PBEsol (partly with r2SCAN force constants) + T-matrix and Boltzmann transport gives the Pt_In defect in bixbyite In2O3 [Ia-3] (S6-symmetric In site, charge +1, no free-carrier scattering) (remark: the same calculation in r2SCAN missed its lab check on dopants that give free carriers; the defect's scattering is probably a little low) a lattice thermal conductivity at 300 K (1e17 defects/cm³) of 12.8 W/(m K), a lattice thermal conductivity at 300 K (1e18 defects/cm³) of 12.8 W/(m K), a lattice thermal conductivity at 300 K (1e19 defects/cm³) of 12.7 W/(m K), a lattice thermal conductivity at 300 K (1e20 defects/cm³) of 12.0 W/(m K) and a lattice thermal conductivity at 300 K (1e21 defects/cm³) of 8.55 W/(m K).
LAK on r2SCAN geometries predicts that an O atom (bonded to 4 In at 2.06 to 2.47 Å) in a-InGaZnO (In:Ga:Zn = 4:1:1) (defect-free, quenched sample 1) (remark: such values missed their lab check; a learned potential made the glass) has a quadrupole coupling C_Q of ¹⁷O of 3.28 MHz.
a collision-limit estimate on ωB97M-V//PBE0-D3(BJ) predicts that the gas-phase reaction ZnCl(OtBu) → Zn(OtBu) + Cl (remark: not checked against measurements) has a log10 of an upper bound on the high-pressure rate constant in s⁻¹ (200 °C) of -31.8, a log10 of an upper bound on the high-pressure rate constant in s⁻¹ (300 °C) of -23.3 and a log10 of an upper bound on the high-pressure rate constant in s⁻¹ (400 °C) of -17.3.
ωB97M-V/C-PCM//B3LYP-D4 gives the aqueous oxidation of the Si-Si bond of Si(SiH3)(OH)2-SiH3 (a cluster model of silicon) by HO2⁻ (3 further explicit waters, etchant at 1 mol/L, multistep oxidation) (remark: this method missed its lab check) a Gibbs energy barrier at 25 °C (largest rise from the reactants or any minimum reached first) of 30.4 kJ/mol and a log10 of the Eyring rate per bond in s⁻¹ (25 °C, 1 mol/L of etchant) of 7.5.